crystal & space group & functional & V/N [Å³ per atom] \\
\hline
Co-Ni-Cu compound CoNi$_{2}$Cu & R-3m, no. 166 & r2SCAN & 10.8 \\
La-Au-Ga compound La$_{3}$Au$_{2}$Ga$_{3}$ & Cmcm, no. 63 & r2SCAN & 24.8 \\